Q: What does TASK on r2SCAN geometries give for Fd-3m Ge_(1−x)P_x with x = 1.85% (8.1×10²⁰ substitutional P atoms per cm³) (periodic charge-neutral doping, pristine r2SCAN lattice constants, SOC not included, using the L-valley conduction band edge) (remark: not checked against measurements; the band is ill-defined at some k-points; the Fermi level is uncertain; the sampled k-points may miss some valleys)?
A: The Fermi level relative to the conduction band minimum is 0.464 eV.